Calculated properties

Compound; Space group; System; Functional; Result
orthorhombic silicon carbodiimide nitride; Aea2; point defect Re_Si; r2SCAN meta-GGA; "distance between Re and its nearest neighbor N in the -2 charge state 1.70 Å; magnitude of the Re displacement from its lattice site for defect charge -2 0.77 Å; distance between Re and its nearest neighbor N in the -3 charge state 1.67 Å; magnitude of the Re displacement from its lattice site for defect charge -3 1.36 Å"
InAl7N8; Cm; Re on In's site, an ordered alloy; HSE06 hybrid DFT; "distance between Re and its nearest neighbor N in the +1 charge state 1.89 Å; magnitude of the Re displacement from its lattice site for defect charge +1 0.25 Å; distance between Re and its nearest neighbor N in the 0 charge state 1.97 Å; magnitude of the Re displacement from its lattice site for defect charge 0 0.42 Å; distance between Re and its nearest neighbor N in the -1 charge state 2.07 Å; magnitude of the Re displacement from its lattice site for defect charge -1 0.16 Å"